DFT results

polar orthorhombic (Pca21) ZrO2 with Ba on 3.12% of the cation sites and compensating vacancies on 1.56% of the O sites, (001) film at +1% biaxial strain, one quasi-random Zr31BaO63 cell, single domain, axis 1 the long one and 3 along the polarization as counted from fluorite | r²SCAN+rVV10 (remark: not checked against measurements) | piezoelectric constant d33,f of a clamped film (along its normal): -5.60 pm/V
O diffusion toward the bulk at the Ru(0001) surface, weakest-bound O_ads of 3 per cell (5.2 atoms nm⁻²), starting in the first 2.15 Å below the surface and ending 2.15–4.3 Å below it, both at minimum-energy sites, coadsorbates staying on the surface | rev-vdW-DF2 + harmonic transition-state theory (remark: not checked against measurements) | log10 of the rate constant in s⁻¹ (200 °C): -9.6 | log10 of the rate constant in s⁻¹ (300 °C): -5.7 | log10 of the rate constant in s⁻¹ (400 °C): -2.9
gaseous FeF2(CO)4, name: tetracarbonyldifluoroiron | ωB97M-V//ωB97X-D3(BJ) (remark: not checked against measurements; far from the other functionals; a ground state's spin is unsure) | vertical electron affinity: 0.80 eV | adiabatic electron affinity (the anion is rearranged): 1.96 eV
P21/c Hf0.25Zr0.75O2 with 6.25% of the cations replaced by Ce, fully relaxed, single Zr23Hf7Ce2O64 SQS | LDA | mean static permittivity (at fixed strain): 19.8 | lowest principal static permittivity (at fixed strain): 16.4 | middle principal static permittivity (at fixed strain): 20.5 | highest principal static permittivity (at fixed strain): 22.6